Computed values

1. Sc7Cl12 (R3): r2SCAN hull distance 22 meV per atom, energy of cohesion 4.40 eV/atom, ρ_calc 2.82 g/cc
2. orthorhombic LaZn₃ intermetallic (#59): r2SCAN average volume per atom 20.8 Å³ per atom